1. SbPO4 (Cmcm): HSE06 hybrid DFT enthalpy of formation -1.88 eV per atom
2. stannite Cu2ZnSiSe4: PET-OMat-S (machine-learned potential) enthalpy of formation -0.40 eV per atom
3. HgYAuGa (F-43m, #216): rSCAN enthalpy of formation -0.49 eV per atom
4. CaRuCu2 (R3m, #160): DFT (PBEsol) enthalpy of formation 0.22 eV per atom
5. SrCa3P2 (R-3m, #166): r²SCAN+rVV10 enthalpy of formation -1.00 eV per atom
6. Ta2V3Ge (R-3m, #166): DFT (PBEsol) enthalpy of formation -0.27 eV per atom
7. Hg5SSe4 (I-4m2, #119): r2SCAN meta-GGA enthalpy of formation -0.24 eV per atom
8. Na2RhO2F (P-3m1): RPA@r²SCAN enthalpy of formation -1.88 eV per atom
9. Al6P2As3Sb (Pmm2, #25): DFT-LDA (remark: doubtful: it includes the strain energy of another functional's geometry) enthalpy of formation -0.47 eV per atom
10. Sc2Se3 (P-3m1, #164): PET-MAD-S 1.6+D3(BJ) (machine-learned potential) enthalpy of formation -1.92 eV per atom
11. La2Cu2Zn (Immm, #71): BEEF-vdW (remark: doubtful: it includes the strain energy of another functional's geometry) enthalpy of formation -0.23 eV per atom
12. AgCd2AlS4 (I-42m, #121): r²SCAN+rVV10+SOC enthalpy of formation -0.90 eV per atom
13. TiMoTaSe6 (P3m1): r²SCAN+rVV10 enthalpy of formation -0.89 eV per atom
14. InGa3AsBi3 (R3m, #160): DFT-LDA (remark: doubtful: it includes the strain energy of another functional's geometry) enthalpy of formation 0.04 eV per atom
15. HfPtNiSi2 (I-4m2): GAM enthalpy of formation -0.90 eV per atom
16. In4N3P (Pm, #6): r2SCAN meta-GGA enthalpy of formation -0.04 eV per atom
17. CaPt3P (P4mm): DFT-LDA enthalpy of formation -0.91 eV per atom
18. SrAu (R-3m, #166): vdW-DF-C09 enthalpy of formation -0.50 eV per atom
19. Ca3Mg (P-6m2, #187): MACE-MPA-0 (machine-learned potential) enthalpy of formation 0.04 eV per atom
20. RbTcF6 (Fm-3m, #225): AM05 enthalpy of formation -2.34 eV per atom
21. Sc4HfTiIr6 (C2/m, #12): AM05 (remark: doubtful: it includes the strain energy of another functional's geometry) enthalpy of formation -0.91 eV per atom
22. TiPtS2Se2 (P3m1, #156): rVV10 enthalpy of formation -0.82 eV per atom
23. Mg2BeZnSe4 (I-42m, #121): DFT (PBEsol) enthalpy of formation -0.94 eV per atom
24. Cd3Zn2Te5 (I-4m2, #119): DFT (PBEsol) enthalpy of formation -0.38 eV per atom
25. ScAsO3 (R3m, #160): DFT-LDA enthalpy of formation -2.63 eV per atom
26. GaPOSe3 (P1, #1): DFT-LDA enthalpy of formation -0.71 eV per atom
27. Al6SbAsTe4 (C2/m, #12): DFT (PBEsol) enthalpy of formation -0.21 eV per atom
28. KAuS (Cmcm, #63): DFT (PBEsol) enthalpy of formation -0.73 eV per atom
29. In2Al3N5 (R-3m, #166): r2SCAN meta-GGA enthalpy of formation -0.69 eV per atom
30. Ti3TaNb2Mn3Ru3 (Cmm2, #35): DFT-LDA (remark: doubtful: it includes the strain energy of another functional's geometry) enthalpy of formation -0.42 eV per atom
31. MoRh2 (Cmcm, #63): r2SCAN meta-GGA enthalpy of formation -0.25 eV per atom
32. Sr5CdO6 (C2/m, #12): mBEEF enthalpy of formation -2.67 eV per atom